DFT results

TASK predicts that interstitial O near the interface of amorphous Al2O3 on amorphous In3GaZn2O8 (2.3 Å into the amorphous Al2O3 from interface 1, bonded to 2 O at charge +2, bonded to 1 Al + 1 In + 1 Zn at charge -2) (remark: one site in one model; the glass itself may hold the carrier; the defect moves or rebonds away from this site; its depth differs with its charge; the same calculation in HSE06 missed its lab check) has a transition level above valence band of amorphous In3GaZn2O8 (+1/0) of 0.11 eV and a transition level above valence band of amorphous In3GaZn2O8 (0/-2) of 0.63 eV.
hybrid DFT (HSE06) predicts that nitrogen substituting for oxygen together with added hydrogen near the amorphous HfO2/amorphous In3GaZn2O8 interface (6.4 Å into the a-In3GaZn2O8 from interface 1) (remark: one site in one model; the glass itself may hold the carrier; the passivant doesn't stay bonded at the defect; includes a wider rearrangement of the stack; its depth differs with its charge; this method missed its lab check) has a transition level above valence band of amorphous In3GaZn2O8 (+6/+4) of 0.79 eV.